First-principles data

formula & symmetry & case & theory & remark & E$_{vac}$ − E$_{VBM}$ [eV] \\
\hline
Rb$_3$HCl$_2$ & - & thin (11$\bar{2}$0)-oriented layer, about 9 Å thick ({110} on the underlying cubic axes) & PBEsol & - & 3.79 \\
InAl$_4$AsSb$_4$ & R3m & (11$\bar{2}$0)-oriented surface, 8.7 Å film & r²SCAN & - & 5.14 \\
UNCl & P4/nmm & (100)-oriented surface, 3.8 Å film & HISS & - & 6.23 \\
In$_4$AlAs$_3$Sb$_2$ & Cm & (010)-oriented surface, 6.5 Å film & PBEsol & - & 4.91 \\
BeZn3SeTe3 & Cm & (010) surface, 8.3 Å film & r²SCAN & - & 5.64 \\
CuAl$_2$Se$_3$I & Cm & (010)-oriented surface, 3.9 Å film & r²SCAN & - & 5.56 \\
indium aluminum nitride (InAlN$_2$) & Pna2$_1$ & (010)-oriented surface, 6.6 Å film & HSE06 & - & 6.17 \\
Ge$_2$Si & P2$_1$ & (001)-oriented surface, 11.7 Å film, hydrogen-capped & HSE06 & - & 5.22 \\
hafnium tin selenide (Hf$_2$SnSe$_6$) & C2/m & atomically thin sheet, 2 layers & mBEEF & - & 6.33 \\
cesium aluminum selenide (CsAlSe$_2$) & C2/c & (001)-oriented surface, 11.1 Å film & PBEsol+D3 & - & 4.99 \\
NaLiSeO$_4$ & I$\bar{4}$ & (100)-oriented surface, 7.9 Å film & PBEsol & - & 7.51 \\
europium aluminum germanide (EuAl$_2$Ge$_2$) & P$\bar{3}$m1 & (11$\bar{2}$0)-oriented surface, 4.2 Å film & HSE12 & - & 4.39 \\
ZrTa$_2$SiC$_4$ & P3m1 & (11$\bar{2}$0)-oriented surface, 6.7 Å film & HSE06 & doubtful: this k-mesh is coarse for a metal & 4.06 \\
Ag$_2$TeI$_4$ & I4/m & (101)-oriented surface, 11.0 Å film & SCAN+rVV10 & - & 5.70 \\
Sb2S2Te & R3m & sheet, 1 layer & PBEsol+D3(BJ) & doubtful & 4.86 \\
GeSc2Te4 & I-4m2 & (100) surface, 8.7 Å film & PBEsol & - & 4.69 \\
Mg5S4Se & I4/mmm & (100) surface, 7.4 Å film & rSCAN & - & 4.93 \\
Al$_6$PAs$_5$ & C2 & (100)-oriented surface, 17.9 Å film & PBEsol & - & 5.41 \\
nickel oxide (NiO$_2$) & - & Cl on the O site (Cl$_{O}$) in a sheet, 1 in 24 & HSEsol & doubtful & 8.22 \\
InGa2AlO6 & R-3 & (11-20) surface, 10.3 Å film & HSE06 & - & 8.36 \\
lead titanium oxide (PbTi$_2$O$_5$) & Pmmn & (100)-oriented surface, 3.7 Å film & WC & - & 6.12 \\
NaBGeO$_4$ & I$\bar{4}$ & (100)-oriented surface, 9.6 Å film & PBEsol & - & 6.36 \\
K2CdSiTe4 & - & (100) film, about 13 Å thick (on the ordered crystal's own axes), with S for the outermost Te & PBEsol & - & 5.13 \\
CsVSSe2 & P-1 & (100) surface, 10.9 Å film & r²SCAN+rVV10 & - & 3.79 \\